DFT results

1. La4ZnGaN (space group Cmcm): r2SCAN absorption cross section per unit volume of a small sphere in water from 400 to 700 nm 20 μm²/μm³, absorption cross section per unit volume of a small sphere in water from 700 to 1350 nm 4.7 μm²/μm³
2. SrCaRhGa (space group R3m): r2SCAN+rVV10 absorption cross section per unit volume of a small sphere in water from 400 to 700 nm 30 μm²/μm³, absorption cross section per unit volume of a small sphere in water from 700 to 1350 nm 12 μm²/μm³
3. SrIrIn5 (space group P4/mmm): r2SCAN absorption cross section per unit volume of a small sphere in water from 400 to 700 nm 17 μm²/μm³, absorption cross section per unit volume of a small sphere in water from 700 to 1350 nm 4.0 μm²/μm³
4. Hf7Bi (space group I4/mmm): r2SCAN absorption cross section per unit volume of a small sphere in water from 400 to 700 nm 14 μm²/μm³, absorption cross section per unit volume of a small sphere in water from 700 to 1350 nm 4.9 μm²/μm³
5. SrNi3Au2 (space group P6/mmm): r2SCAN absorption cross section per unit volume of a small sphere in water from 400 to 700 nm 19 μm²/μm³, absorption cross section per unit volume of a small sphere in water from 700 to 1350 nm 5.1 μm²/μm³
6. La4IrPS2 (space group P2/m): r2SCAN+rVV10 absorption cross section per unit volume of a small sphere in water from 400 to 700 nm 8.7 μm²/μm³, absorption cross section per unit volume of a small sphere in water from 700 to 1350 nm 9.6 μm²/μm³
7. La2CuZn3Ge4 (space group P-4m2): r2SCAN absorption cross section per unit volume of a small sphere in water from 400 to 700 nm 12 μm²/μm³, absorption cross section per unit volume of a small sphere in water from 700 to 1350 nm 4.3 μm²/μm³
8. AuSb2 (gold diantimonide) (space group Cmcm): r2SCAN+rVV10 absorption cross section per unit volume of a small sphere in water from 400 to 700 nm 6.4 μm²/μm³, absorption cross section per unit volume of a small sphere in water from 700 to 1350 nm 1.4 μm²/μm³
9. MoPt2Ge2Si (space group Pmc21): r2SCAN absorption cross section per unit volume of a small sphere in water from 400 to 700 nm 9.1 μm²/μm³, absorption cross section per unit volume of a small sphere in water from 700 to 1350 nm 3.8 μm²/μm³
10. Ca2Co5C4 (space group Fmmm): r2SCAN absorption cross section per unit volume of a small sphere in water from 400 to 700 nm 15 μm²/μm³, absorption cross section per unit volume of a small sphere in water from 700 to 1350 nm 5.3 μm²/μm³
11. NbCuAl (space group Amm2): r2SCAN absorption cross section per unit volume of a small sphere in water from 400 to 700 nm 16 μm²/μm³, absorption cross section per unit volume of a small sphere in water from 700 to 1350 nm 3.7 μm²/μm³
12. W4Mo5 (space group I4/mmm): r2SCAN absorption cross section per unit volume of a small sphere in water from 400 to 700 nm 9.3 μm²/μm³, absorption cross section per unit volume of a small sphere in water from 700 to 1350 nm 5.0 μm²/μm³